DFT results

| Crystal | Symmetry | Method | Remark | Result |
|---|---|---|---|---|
| trigonal Rb3SrNi2F9 | P-3m1, trigonal | HSE06 hybrid DFT | - | theoretical least direct gap 6.52 eV |
| monoclinic K3UPu2S6 | C2/m, monoclinic | r2SCAN+rVV10 | - | theoretical least direct gap 0.18 eV; theoretical band gap with spin-orbit coupling 0.13 eV |
| monoclinic C8H6Cl4CuN4 | P21/c, monoclinic | HSE06 hybrid DFT | - | theoretical least direct gap 3.36 eV |
| monoclinic Cs3Sm2AcSe6 | C2/m, monoclinic | HSE06 hybrid DFT | 4f levels left out | theoretical least direct gap 3.08 eV; theoretical band gap with spin-orbit coupling 2.63 eV; theoretical least direct gap with spin-orbit coupling 2.99 eV |
| monoclinic Ba4PdBi2Sb2 | C2/m, monoclinic | HSE06 hybrid DFT | - | theoretical least direct gap 0.81 eV; theoretical band gap with spin-orbit coupling 0.30 eV; theoretical least direct gap with spin-orbit coupling 0.63 eV |
| triclinic dichloroquinacridone | P-1, triclinic | HSE06 hybrid DFT | - | theoretical least direct gap 1.94 eV; theoretical band gap with spin-orbit coupling 1.91 eV |
| Ba2GeTe2F2 | P-4m2 | HSE06 hybrid DFT | - | theoretical least direct gap 1.63 eV; theoretical band gap with spin-orbit coupling 0.86 eV; theoretical least direct gap with spin-orbit coupling 1.58 eV |
| NaEuCu2F8 | I422 | HSE06 hybrid DFT | - | theoretical least direct gap 4.13 eV |
| ZnMn4F10 | R-3m | HSE06 hybrid DFT | - | theoretical least direct gap 4.91 eV |
| orthorhombic Rb4H3Cl | Cmmm, orthorhombic | HSE06 hybrid DFT | - | theoretical least direct gap 4.24 eV; theoretical band gap with spin-orbit coupling 4.24 eV |
| monoclinic Na3UPu2S6 | C2/m, monoclinic | HSE06 hybrid DFT | - | theoretical least direct gap 0.79 eV |
| cubic Cs3AlH6 | Fm-3m, cubic | r2SCAN meta-GGA | - | theoretical least direct gap 3.37 eV |
| monoclinic Ti2VCl6 | C2/m, monoclinic | HSE06 hybrid DFT | - | theoretical least direct gap 2.78 eV |
| monoclinic NaYVO4F | C2/m, monoclinic | HSE06 hybrid DFT | - | theoretical least direct gap 5.19 eV; theoretical band gap with spin-orbit coupling 5.17 eV |
| Sr2CuReN4 | P21/m | HSE06 hybrid DFT | - | theoretical least direct gap 1.98 eV; theoretical band gap with spin-orbit coupling 1.79 eV; theoretical least direct gap with spin-orbit coupling 1.97 eV |
| monoclinic C10H10CdCl2N2 | P21/c, monoclinic | HSE06 hybrid DFT | - | theoretical least direct gap 4.94 eV; theoretical band gap with spin-orbit coupling 4.65 eV |